Simulation summary

Pr₃ZnC (space group Pm-3m) (with the lattice vectors of Pr₃CdC) was studied in PBE, where its mean nearest-neighbour distance equals 2.734 Å and its mean distance d_avg of the 12 nearest atoms from the Zn site equals 3.570 Å.